Calculated properties

According to r2SCAN+U+rVV10, AgFe$_2$Br$_8$ (C2/m, No. 12) has a Fe–Br nearest-neighbor distance of 2.30 Å and an Ag–Br nearest-neighbor distance of 2.60 Å. At the r2SCAN+rVV10 level, C5H9ClI5N5O (P-1) shows a H–O nearest-neighbor distance of 0.97 Å, a H–N nearest-neighbor distance of 1.02 Å, a C–H nearest-neighbor distance of 1.08 Å, a C–N nearest-neighbor distance of 1.31 Å, a H–Cl nearest-neighbor distance of 1.98 Å and a minimum I–I interatomic distance of 2.80 Å. According to r2SCAN shifted to the HSE06 gap, Pr2Zr2O5Se2 (I4/mmm) has a zero-frequency electronic refractive index of 2.29, an ε$_{inf}$ of 5.24, an index of refraction n for 589 nm light of 2.39, a birefringence in the long-wavelength limit of 0.019, a birefringence at 589 nm of 0.030 and a V-number of 17. At the r2SCAN meta-GGA level, Sc$_4$Ni$_2$RhIn (R$\bar{3}$m, No. 166) shows a magnetic moment of 0.00 μ_B/atom.